Calculated properties

bare Mo(110) against amorphous Si3N4 having 4.3 NH2 and 4.3 NH sites per nm², initial uptake of MoCl5 after the inhibitor 1-octanethiol (100 Pa; a layer with a one-molecule gap in each cell wherever it stays), precursor at 10 Pa by transition-state theory on rev-vdW-DF2//r2SCAN+rVV10 (no better than guessing on published processes) (remark: this method missed its lab check on sticking probabilities; first steps on ideal surfaces, not a film's selectivity; one patch of a glass that a learned potential made; the slab has a lower form; this approach missed its lab check on selectivity; uptake on Mo(110) is rough; uptake on Si3N4 may be too high) -> log10[uptake rate on Mo(110) / uptake rate on Si3N4] at 250 °C -5.2, log10[uptake rate on Mo(110) / uptake rate on Si3N4] at 400 °C -4.6